Zn3Ti2Hf (P4/mmm, #123) | r2SCAN meta-GGA | elastic constant C11: 148 GPa | elastic constant C12: 103 GPa | elastic constant C13: 104 GPa | elastic constant C33: 154 GPa | elastic constant C44: 98.7 GPa | elastic constant C66: 104 GPa
Sn3LaBa4O12 (Im-3m, #229) | r2SCAN meta-GGA | elastic constant C11: 254 GPa | elastic constant C12: 73.8 GPa | elastic constant C44: 57.8 GPa
CuAuF5 (P-1) | r2SCAN meta-GGA | elastic constant C44: 15.1 GPa | elastic constant C55: 13.6 GPa | elastic constant C66: 19.0 GPa | elastic constant C14: 0.2 GPa | elastic constant C15: -3.6 GPa | elastic constant C16: 1.1 GPa
La3SbAsO (P2_1/m, #11) | r²SCAN+rVV10 | elastic constant C11: 90.1 GPa | elastic constant C12: 51.6 GPa | elastic constant C13: 25.6 GPa | elastic constant C22: 118 GPa | elastic constant C23: 22.1 GPa | elastic constant C33: 104 GPa